With DFT-r2SCAN, we obtain for Cs<sub>2</sub>NaScCl<sub>6</sub> (cesium sodium scandium chloride) in P4/mmm (pressurized to 8 GPa) (remark: doubtful) an electron effective mass of 1.57 m_e.
With PBE+D3(BJ), we obtain for SbSI (antimony sulfoiodide) in Pnma (under uniaxial strain of +2.25% in the [001] direction) an electron effective mass of 0.34 m_e.
Calculations on LiBiO<sub>3</sub> (lithium bismuthate) in R3c with DFT-PBEsol yield an electron effective mass of 0.49 m_e.
Calculations on SnMgSeTe in P3m1 (at the lattice parameters of PbMgSeTe) with RPBE yield an electron effective mass of 0.42 m_e.
With DFT (LDA), we obtain for ScInAlN<sub>3</sub> in P3m1 an electron effective mass of 0.53 m_e.
Calculations on BaSrMg<sub>4</sub>Bi<sub>4</sub> in P-3m1 (under uniaxial strain of -1.2% in the [1-100] direction) with DFT-PBE yield an electron effective mass of 0.04 m_e.
With DFT-PBE, we obtain for Zn<sub>4</sub>HfSnO<sub>8</sub> in P2/m an electron effective mass of 0.24 m_e.
Calculations on Ge<sub>3</sub>Si<sub>3</sub>N<sub>8</sub> in P-6 (ε<sub>biax</sub> = -1% in the (0001) plane) with DFT-PBEsol yield an electron effective mass of 0.38 m_e.
With PBE+D4, we obtain for Cs2LiSbI6 in No. 225 an electron effective mass of 0.33 m_e.
With rev-vdW-DF2, we obtain for AlB3N3As in Imm2 an electron effective mass of 0.57 m_e.
With vdW-DF-cx, we obtain for WO<sub>3</sub> (tungsten trioxide) in Cmcm (ε<sub>biax</sub> = +2.4% in the (010) plane) an electron effective mass of 0.32 m_e. Experimentally, unstrained WO3 (P21/c) has an electron mass of 0.9 m_e (298 K, approximate value).
With PBE+D3(BJ), we obtain for Bi<sub>2</sub>Se<sub>3</sub> (bismuth selenide) in Pnma an electron effective mass of 0.26 m_e. Measurements on Bi2Se3 (R-3m) find an electron mass of 0.155 m_e.
With DFT-PBEsol, we obtain for SiC (silicon carbide) in P3m1 (under uniaxial strain of +2% in the [0001] direction) an electron effective mass of 0.35 m_e. Measurements on unstrained SiC (alpha, wurtzite, P63mc) find an electron mass of 0.6 m_e (300 K).
Calculations on Al<sub>5</sub>N<sub>4</sub>As in I-4 with DFT-r2SCAN yield an electron effective mass of 0.35 m_e.
Calculations on Ba<sub>2</sub>CdB<sub>6</sub>O<sub>12</sub> in R-3 (+3% [1-100]/[0001] shear strain) with DFT-PBE yield an electron effective mass of 0.59 m_e.
With PBE+D3(BJ), we obtain for t-selenium (+4.5% [1-100]/[0001] shear strain) an electron effective mass of 0.09 m_e.
With DFT-PBE, we obtain for HfZrO<sub>4</sub> (HZO) in P-4m2 (under uniaxial strain of +2% in the [001] direction) an electron effective mass of 0.94 m_e.
With rev-vdW-DF2, we obtain for Pb<sub>2</sub>CdAs<sub>2</sub> in Cmc2<sub>1</sub> (+4.5% [100]/[001] shear strain) an electron effective mass of 0.35 m_e.
With SCAN, we obtain for HgZn<sub>2</sub>S<sub>3</sub> in P3m1 (ε<sub>biax</sub> = +1% in the (0001) plane) an electron effective mass of 0.14 m_e.
With PBE+D3(BJ), we obtain for W<sub>3</sub>MoS<sub>8</sub> in Imm2 (ε<sub>biax</sub> = -3% in the (010) plane) (remark: doubtful) an electron effective mass of 0.45 m_e.
Calculations on YScAlInN4 in Cm (-1.2% uniaxial strain along [001]) with DFT-r2SCAN yield an electron effective mass of 0.45 m_e.
Calculations on α-sodium disulfide in P-62m (ε<sub>biax</sub> = +0.8% in the (0001) plane) with DFT-PBEsol yield an electron effective mass of 0.37 m_e.
With DFT-r2SCAN, we obtain for half-Heusler ScPdSb in F-43m an electron effective mass of 0.81 m_e.
With DFT-PBE, we obtain for Li<sub>2</sub>MnCl<sub>4</sub> in Fmmm (ε<sub>biax</sub> = -1.5% in the (001) plane) (remark: doubtful) an electron effective mass of 6.55 m_e.